Calculated properties

With DFT (PBEsol), we obtain for t-Te (ε = +2.4% along [1-100], all other strain components zero) an energy relative to the unstrained cell of 2.284 meV/atom and a uniaxial stress, positive in tension of 1.135 GPa.